Computed values

Mg/Al(110) (single adatom)
functional: transition-state theory on RPBE with r²SCAN+rVV10's prefactor
remark: the same calculation in r2SCAN+rVV10 missed its lab check on barriers
jump rate per path in the next-easiest direction after the easiest at 25 °C: 230 s⁻¹
jump rate per path in the next-easiest direction after the easiest at 100 °C: 28000 s⁻¹
jump rate per path in the next-easiest direction after the easiest at 250 °C: 6.5e+06 s⁻¹
jump rate per path in the next-easiest direction after the easiest at 400 °C: 1.3e+08 s⁻¹

Sb monomer on bare InAs(110)
functional: transition-state theory on PBEsol with r²SCAN+rVV10's prefactor
remark: the same calculation in r2SCAN+rVV10 missed its lab check on barriers
jump rate per path in the next-easiest direction after the easiest at 25 °C: 0.00037 s⁻¹
jump rate per path in the next-easiest direction after the easiest at 100 °C: 0.57 s⁻¹
jump rate per path in the next-easiest direction after the easiest at 250 °C: 2500 s⁻¹
jump rate per path in the next-easiest direction after the easiest at 400 °C: 260000 s⁻¹

Na/Rh(110) (single adatom)
functional: transition-state theory on RPBE with PBEsol's prefactor
remark: the same calculation in r2SCAN+rVV10 missed its lab check on barriers
jump rate per path in the next-easiest direction after the easiest at 25 °C: 200000 s⁻¹
jump rate per path in the next-easiest direction after the easiest at 100 °C: 5.6e+06 s⁻¹
jump rate per path in the next-easiest direction after the easiest at 250 °C: 2.4e+08 s⁻¹
jump rate per path in the next-easiest direction after the easiest at 400 °C: 2e+09 s⁻¹

adsorbed Na monomer on the p(2×2) buckled-dimer phase of clean Si(100)
functional: transition-state theory on HSE06//r²SCAN+rVV10 with r²SCAN+rVV10's prefactor
remark: the same calculation in r2SCAN+rVV10 missed its lab check on barriers; probably depends on the cell's size; may depend on the cell and k-mesh
jump rate per path in the next-easiest direction after the easiest at 25 °C: 3.5e+07 s⁻¹
jump rate per path in the next-easiest direction after the easiest at 100 °C: 2.9e+08 s⁻¹
jump rate per path in the next-easiest direction after the easiest at 250 °C: 3.2e+09 s⁻¹
jump rate per path in the next-easiest direction after the easiest at 400 °C: 1.2e+10 s⁻¹

Cl monomer on bare GaAs(110)
functional: transition-state theory on r²SCAN+rVV10
remark: this method missed its lab check on barriers
jump rate per path in the next-easiest direction after the easiest at 25 °C: 5.9e-08 s⁻¹
jump rate per path in the next-easiest direction after the easiest at 100 °C: 0.00061 s⁻¹
jump rate per path in the next-easiest direction after the easiest at 250 °C: 23 s⁻¹
jump rate per path in the next-easiest direction after the easiest at 400 °C: 8100 s⁻¹

Cu/Ag(110) (single adatom)
functional: transition-state theory on RPBE with r²SCAN+rVV10's prefactor
remark: the same calculation in r2SCAN+rVV10 missed its lab check on barriers
jump rate per path in the next-easiest direction after the easiest at 25 °C: 0.00077 s⁻¹
jump rate per path in the next-easiest direction after the easiest at 100 °C: 1.0 s⁻¹
jump rate per path in the next-easiest direction after the easiest at 250 °C: 3900 s⁻¹
jump rate per path in the next-easiest direction after the easiest at 400 °C: 370000 s⁻¹

Zn/Mo(100) (single adatom)
functional: transition-state theory on r²SCAN+rVV10 with PBEsol's prefactor
remark: this method missed its lab check on barriers; the slab's magnetism may be an artefact
jump rate per path in the next-easiest direction after the easiest at 25 °C: 0.0045 s⁻¹
jump rate per path in the next-easiest direction after the easiest at 100 °C: 4.9 s⁻¹
jump rate per path in the next-easiest direction after the easiest at 250 °C: 14000 s⁻¹
jump rate per path in the next-easiest direction after the easiest at 400 °C: 1.2e+06 s⁻¹

Ta/W(100) (single adatom)
functional: transition-state theory on PBEsol with r²SCAN+rVV10's prefactor
remark: the same calculation in r2SCAN+rVV10 missed its lab check on barriers
jump rate per path in the next-easiest direction after the easiest at 25 °C: 1.1e-18 s⁻¹
jump rate per path in the next-easiest direction after the easiest at 100 °C: 1.4e-12 s⁻¹
jump rate per path in the next-easiest direction after the easiest at 250 °C: 1.3e-05 s⁻¹
jump rate per path in the next-easiest direction after the easiest at 400 °C: 0.096 s⁻¹

adsorbed Ti monomer on compressively strained Cu(110) (3%, biaxial)
functional: transition-state theory on RPBE with r²SCAN+rVV10's prefactor
remark: not checked against measurements; the adatom is metastable, as it's lower once it enters or rearranges the surface
jump rate per path in the next-easiest direction after the easiest at 25 °C: 2.6e-12 s⁻¹
jump rate per path in the next-easiest direction after the easiest at 100 °C: 2e-07 s⁻¹
jump rate per path in the next-easiest direction after the easiest at 250 °C: 0.076 s⁻¹
jump rate per path in the next-easiest direction after the easiest at 400 °C: 93 s⁻¹

Pb monomer on bare AlN(10-10)
functional: transition-state theory on r²SCAN+rVV10
remark: this method missed its lab check on barriers; assumes that the spin changes freely along the path
jump rate per path in the next-easiest direction after the easiest at 25 °C: 5.8e-07 s⁻¹
jump rate per path in the next-easiest direction after the easiest at 100 °C: 0.0037 s⁻¹
jump rate per path in the next-easiest direction after the easiest at 250 °C: 80 s⁻¹
jump rate per path in the next-easiest direction after the easiest at 400 °C: 20000 s⁻¹

a single Nb adatom on bare GaN(10-10)
functional: transition-state theory on HSE06//r²SCAN+rVV10 with r²SCAN+rVV10's prefactor
remark: the same calculation in r2SCAN+rVV10 missed its lab check on barriers; the adatom is metastable, as it's lower once it enters or rearranges the surface; assumes that the spin changes freely along the path
jump rate per path in the next-easiest direction after the easiest at 25 °C: 2.1e-38 s⁻¹
jump rate per path in the next-easiest direction after the easiest at 100 °C: 4.3e-28 s⁻¹
jump rate per path in the next-easiest direction after the easiest at 250 °C: 2.5e-16 s⁻¹
jump rate per path in the next-easiest direction after the easiest at 400 °C: 8.5e-10 s⁻¹